Computed values

As measured, Mg2Sn (antifluorite, Fm-3m) has a band gap of 0.36 eV (0 K). We ran RPBE on Ni2In-type Mg2Sn (P63/mmc) and found that its calculated VBM–CBM gap is 0.0 eV.
When BiSbS₃ (Immm, #71) (at 6 GPa) is calculated with r2SCAN, the calculated VBM–CBM gap is 0.0 eV.
We ran PBE on β-RhLiO₂ and found that its calculated VBM–CBM gap is 1.3 eV.
When ordered InSe₀.₅S₀.₅ (Pm, #6) is calculated with revTPSS, the calculated VBM–CBM gap is 0.7 eV.